1. Ge: PBEsol volumetric mass density 5.289 g/cc, average distance from each atom to its closest neighbor 2.456 Å, a-axis length 5.671 Å, mean separation ⟨d⟩ between germanium and its 4 closest neighbors 2.456 Å [expt.: density 5.33 g/cm³ (300 K, intrinsic), a = 5.66 Å (diamond, 300 K)]